DFT results

Within rev-vdW-DF2, a (11-20)-oriented MgGa surface (space group P-6m2) (9.5 Å film) is found to have a work function of 3.45 eV.

Within r2SCAN meta-GGA, a (010)-oriented BaCa2Au2 surface (space group Cmc21) (14.6 Å film) is found to have a work function of 2.70 eV.

a (100)-oriented PuOs2Si2 surface (space group I4/mmm) (4.1 Å film) was studied in PBEsol+SOC, where its work function equals 4.45 eV.

Within r2SCAN meta-GGA, a (010)-oriented Y6RuRh5 surface (space group Cmmm) (21.5 Å film) is found to have a work function of 3.61 eV.